Computed values

r²SCAN+rVV10 run on amorphous HfO2 film surface with an areal OH density of 6.7/nm², reaction SiMe2(nOct)(NMe2) → SiMe2(nOct)* + NMe2* (SiMe2(nOct)(NMe2) = (dimethylamino)dimethyl(octyl)silane), surface cell area 2.39 nm² (remark: this method missed its lab check on barriers; includes a rearrangement of the surface; one patch of a glass that a learned potential made) finished: reaction barrier from the adsorbed state = 1.43 eV